Computed values

At the DFT (r2SCAN) level, a neutral silicon-site vacancy (V(Si)) in rhombohedral Cu2BaSi (space group R-3m, no. 166) (32-atom cell) shows an electronic density of states near the Fermi level (within about 0.4 eV) of 0.450 states/eV per atom. According to DFT (LDA), NbSn2PtS8 (space group P2/m) has an electronic density of states near the Fermi level (within about 0.4 eV) of 0.295 states/eV per atom. According to DFT (r2SCAN), a hafnium-for-zirconium substitution (Hf(Zr)) (site 1 of 3) in monoclinic Ga2Zr5C3 (space group C2/m, no. 12) (1 in 15) has an electronic density of states near the Fermi level (within about 0.4 eV) of 0.294 states/eV per atom. According to hybrid DFT (HSE06), a neutral interstitial oxygen atom (O(i)) in tetragonal CuAu8 (space group I4/mmm, no. 139) (27-atom cell) has an electronic density of states near the Fermi level (within about 0.4 eV) of 0.204 states/eV per atom. According to DFT-PBEsol, Sb substituting for Se (3-fold site) in a sheet of ZrSe3 (16.7% Sb) (remark: doubtful: the cells may differ in a second way, such as a distortion that only some of them made, so their differences needn't come from the stated change) has an electronic density of states near the Fermi level (within about 0.4 eV) of 0.317 states/eV per atom. At the DFT (r2SCAN) level, monoclinic SnBa2Ge (space group P21/m, no. 11) shows an electronic density of states near the Fermi level (within about 0.4 eV) of 0.454 states/eV per atom. At the BLYP level, a silver-for-nickel substitution (Ag(Ni)) in tetragonal Al4NiCoIr2 (space group P4/mmm, no. 123) (1 in 4) shows an electronic density of states near the Fermi level (within about 0.4 eV) of 0.392 states/eV per atom, a spin polarization P close to the Fermi level of 5.17 %, a net spin magnetic moment per cell of 1.916 Bohr magnetons and a maximum local spin moment of 0.506 Bohr magnetons. According to r2SCAN+SOC, a neutral Cu vacancy (site 4 of 5) in Pt4NiCu11 (space group Fmmm) (32-atom cell) has an electronic density of states near the Fermi level (within about 0.4 eV) of 0.649 states/eV per atom. At the hybrid DFT (HSE06) level, a gallium-for-zinc substitution (Ga(Zn)) in tetragonal ZnRh2Ta (space group I4/mmm, no. 139) (1 in 8) shows an electronic density of states near the Fermi level (within about 0.4 eV) of 0.260 states/eV per atom. At the SOGGA level, a neutral magnesium-on-zinc antisite (Mg(Zn)) in tetragonal ZnCu5Mg4 (space group P4/mmm, no. 123) (40-atom cell) shows an electronic density of states near the Fermi level (within about 0.4 eV) of 0.288 states/eV per atom. At the hybrid DFT (HSE06) level, a neutral gallium-site vacancy (V(Ga)) (12-fold site) in triclinic Ga5Rh2 (space group P-1, no. 2) (28-atom cell) shows an electronic density of states near the Fermi level (within about 0.4 eV) of 0.192 states/eV per atom. At the r2SCAN+D3(BJ)-ATM level, a neutral germanium-on-silver antisite (Ge(Ag)) in hexagonal Ag2Pd6Ge (space group P-62m, no. 189) (27-atom cell) shows an electronic density of states near the Fermi level (within about 0.4 eV) of 0.413 states/eV per atom.